{"compound": "a-ZrSiO4", "system": "reaction Si-O + H2 → Si-H + H-O of one molecule with one Si-O bond, attack at Si with 4 O nearest neighbors, breaking a typical 1.65 Å bond to O, which has 1 Si and 2 Zr neighbors and bond angles of 98° and 139° with that bond", "method": "r²SCAN+rVV10", "remark": "a learned potential made the glass; the attacked bond doesn't fully break", "zero-point correction to ETS, with the free gas and the empty glass as reference [eV]": 0.12, "reaction-energy zero-point correction ΔZPE (free gas and pristine glass as reference) [eV]": 0.24}
{"compound": "OH-terminated α-cristobalite SiO2(101) with 4.9 OH nm⁻² as single silanols", "system": "reaction O-Sn(NMe2)2(OH)* + H2O → O-Sn(NMe2)(OH)2* + HNMe2 (co-reactant's ligand exchange; following O-H* + Sn(NMe2)4 → O-Sn(NMe2)3* + HNMe2 and then O-Sn(NMe2)3* + H2O → O-Sn(NMe2)2(OH)* + HNMe2; the grafted Sn is bonded to one O of the surface), simulation cell of area 1.63 nm²", "method": "RPBE//r²SCAN+rVV10", "remark": "r2SCAN+rVV10 missed its lab check on barriers", "ΔE‡ relative to the adsorbed reactants [eV]": 0.65, "transition-state energy relative to the separated reactants [eV]": 0.21, "back-reaction barrier from the surface-bound products [eV]": 1.07, "overall barrier height including desorption, max(Ej − Ei) over all states i and later states j [eV]": 0.65}
{"compound": "intermediate in the aqueous cleavage of the Si-C bond of SiF3-CH2NH2 (a cluster model of a low-k film, as made or after a plasma) by acid hydrolysis with H3O⁺", "system": "3 further explicit waters, etchant at 1 mol/L, associative path; at this point: adduct", "method": "B3LYP-D4/C-PCM", "Si-C bond distance (bond to the leaving group) [Å]": 1.921}
{"compound": "GaN", "system": "(Sn_Ga + V_Ga) complex, charge 0, spin 1, about Cs symmetry, nucleus: Ga with 4 N at 1.92 to 1.95 Å, 1.93 Å from the atom with the most spin, mean of 2 alike", "method": "PBEsol on HSE06 geometries", "remark": "the isotropic part lacks core polarization", "isotropic hf interaction constant a of ⁶⁹Ga [MHz]": -41.3, "dipolar hyperfine coupling T(⁶⁹Ga) (A∥ = A_iso + 2T) [MHz]": 1.59}